First-principles data

compound & space group & method & result \\
\hline
α-Co2P2O7 & P21/c & r2SCAN+U & bulk over shear modulus 2.36; longitudinal sound speed 7.18 km/s; transverse sound speed 3.74 km/s; mean sound speed 4.18 km/s; Debye temperature 559 K; minimum lattice thermal conductivity 1.6 W/(m K) \\
Ca$_2$NiIrO$_6$ & C2/m & r2SCAN+U & mean Bader charge (Ca) 1.62 e; mean Bader charge (Ni) 1.40 e; mean Bader charge (Ir) 2.25 e; mean Bader charge (O) -1.15 e \\
Mg$_4$PtCu$_2$ & R$\bar{3}$m & r²SCAN & states at the Fermi level per eV per atom of its element (Pt 5d) 0.14; states at the Fermi level per eV per atom of its element (Cu 3d) 0.048 \\
Sr$_5$Au$_2$Bi$_5$ & C2/m & r2SCAN+rVV10 & states at the Fermi level per eV per atom of its element (Sr 4d) 0.24; states at the Fermi level per eV per atom of its element (Au 5d) 0.057; states at the Fermi level per eV per atom of its element (Bi 6s) 0.016; states at the Fermi level per eV per atom of its element (Bi 6p) 0.52 \\
SrIn$_4$Sn$_4$ & P4$_2$/nmc & r²SCAN & field gradient Vzz (Sr) -1.16 ×10²¹ V/m²; field gradient's asymmetry (Sr) 0.00; quadrupole coupling size (Sr) 8.55 MHz; highest NQR line (Sr) 1.42 MHz; field gradient Vzz (In) -6.87 ×10²¹ V/m²; field gradient's asymmetry (In) 0.81 \\
Na$_2$CeYSe$_4$ & P2/m & r2SCAN+rVV10 & energy above hull 6 meV/atom; cohesive energy 4.69 eV/atom; density 4.67 g/cm³ \\
Rb$_2$IrAgH$_6$ & P$\bar{3}$m1 & r2SCAN shifted to the HSE06 gap & onset of direct absorption at 1 per μm 4.29 eV; theoretical onset above band gap 0.28 eV; onset of direct absorption at 10 per μm 4.34 eV; direct absorption at 589 nm 0.00 per μm; efficiency of an ideal solar cell 0.5 μm thick by direct absorption 0.0 % \\
columbite-type NiNb$_2$O$_6$ & - & r2SCAN+U & site moments (Ni) 1.70 μB \\
Sr$_2$TiIrO$_6$ & C2/m & r²SCAN & plasma frequency 2.31 eV; rms Fermi velocity 3.03 ×10⁵ m/s; resistivity times mean free path 28.9 ×10⁻¹⁶ Ω m²; lowest plasma frequency 2.30 eV; highest plasma frequency 2.33 eV; resistivity times mean free path along best axis 28.8 ×10⁻¹⁶ Ω m² \\
Sn$_2$PSe & R$\bar{3}$m & r²SCAN & volume 23.9 Å³/atom \\
RbNa$_2$AcBr$_6$ & R3 & HSE06 & theoretical band gap 5.58 eV \\
Ca$_6$Ag$_2$Au & Immm & r²SCAN & resistivity times mean free path along worst axis 24.8 ×10⁻¹⁶ Ω m² \\
Ca3Ni2 & R-3 & r²SCAN & field gradient Vzz (Ni) -0.66 ×10²¹ V/m²; field gradient's asymmetry (Ni) 0.45; quadrupole coupling size (Ni) 2.59 MHz; highest NQR line (Ni) 1.34 MHz \\
Ca2Au3ZnGa4 & P-4m2 & r²SCAN & electrons per atom (filled shells, Ga 4p) 2.7; band centre from the Fermi level (filled shells, Ga 4p) -3.04 eV \\
GaRhO$_3$ & R$\bar{3}$ & r²SCAN & elastic constant (C11) 381 GPa; elastic constant (C12) 181 GPa; elastic constant (C13) 174 GPa; elastic constant (C33) 312 GPa; elastic constant (C44) 109 GPa; elastic constant (C14) 2.7 GPa \\
Ag$_4$Au$_3$Ge & Immm & r²SCAN & permittivity at 633 nm (ε1) -17; permittivity at 633 nm (ε2) 14 \\
NaFeUN3 & P21/m & r²SCAN & electron density of states mass 10 m_e; effective density of conduction states at 300 K 8e+20 per cm³; distance to the next conduction band of its spin 0.06 eV; hole mass 14 m_e; hole density of states mass 13 m_e; effective density of valence states at 300 K 1.2e+21 per cm³ \\
LaCuMgFeO$_6$ & Pc & r2SCAN+U & shear modulus 55.0 GPa; Young's modulus 144 GPa; Poisson ratio 0.31; density 5.69 g/cm³; hydrostatic bulk modulus 111 GPa; universal anisotropy index 1.2 \\
HgFeHF6 & P1 & r2SCAN+U & energy above hull 68 meV/atom; density 5.44 g/cm³; formation energy with spin-orbit coupling -2.008 eV/atom \\
Yb$_2$Co$_2$SiC & Immm & r²SCAN & states at the Fermi level 1.28 per eV per atom \\
KCaMoF$_6$ & P$\bar{3}$1c & HSE06 & theoretical band gap 4.57 eV \\
AgAuBr$_2$F$_3$ & P$\bar{1}$ & r²SCAN & electron density of states mass 2.9 m_e; effective density of conduction states at 300 K 1.2e+20 per cm³; distance to the next conduction band of its spin 1.02 eV; hole mass 0.86 m_e; hole density of states mass 3.9 m_e; effective density of valence states at 300 K 1.9e+20 per cm³ \\
ZnMnSe$_2$ & R3m & r2SCAN shifted to the HSE06 gap & refractive index at 589 nm (across c) 2.61; refractive index at 589 nm (along c) 2.58 \\
Ni$_3$In$_2$Sn & P6/mmm & r²SCAN & theoretical band gap with spin-orbit coupling 0.00 eV \\
C$_{18}$H$_{10}$BrFNNiS$_{10}$ & P1 & r2SCAN+rVV10 & bulk modulus 12 GPa \\
Ca$_3$PuHf$_2$N$_6$ & C2/m & r²SCAN & magnetisation 0.28 T \\
Li$_5$TaO$_5$ & C2/m & r²SCAN & electron effective mass 1.20 m_e \\
Ti$_5$Ru$_6$As & Immm & r²SCAN & states at the Fermi level 0.24 per eV per atom \\
LaPdGeSi & Cmcm & r²SCAN & reflectance (450 nm) 45 %; reflectance (550 nm) 48 %; reflectance (633 nm) 52 %; reflectance (650 nm) 53 % \\
ZnNi$_3$B$_4$O$_{10}$ & P1 & r2SCAN+U & volume 9.4 Å³/atom \\
Rh$_2$VAl & I4/mmm & r²SCAN & volume 13.6 Å³/atom \\
In$_2$SnSe$_3$ & P2$_1$/m & r2SCAN+rVV10 & shear modulus 12.1 GPa; Young's modulus 31.5 GPa; Poisson ratio 0.30; density 5.66 g/cm³; hydrostatic bulk modulus 25.1 GPa; universal anisotropy index 3.1 \\